A surface O atom (bonded to H and Hf, and to Sn of the adsorbate; 0.1 Å above the adsorbate-free surface's top heavy atom) beside reacted Sn(NMe2)4 (turned into C8H25N4Sn (with H from the slab, on Hf and O)) on hydroxylated m-HfO2(-111) with terminal and bridging OH coverages of 2.3 and 2.3 nm⁻² (coverage 0.76 per nm²) was studied in r2SCAN+rVV10 (remark: other products may be lower), where its d_O-H equals 0.96 Å, its d_O-Hf equals 2.18 Å and its surface–adsorbate O–Sn bond length equals 2.10 Å.
Within LAK on r2SCAN geometries, an O atom (bonded to 1 In and 2 Ga; 3.26 Å from the defect) at an O vacancy holding two H (charge +2; as one H on metal and a hydroxyl; the missing O was bonded to 2 In, 1 Ga and 1 Zn; nearest metals Zn at 1.9 Å, In at 2.2 Å, Ga at 2.4 Å, In at 2.6 Å and Zn at 3.2 Å) in non-crystalline In–Ga–Zn oxide with [In]:[Ga]:[Zn] = 2:1:2 (remark: such values missed their lab check; a learned potential made the glass) is found to have a ¹⁷O quadrupole coupling C_Q (eQV_zz/h) of -2.74 MHz.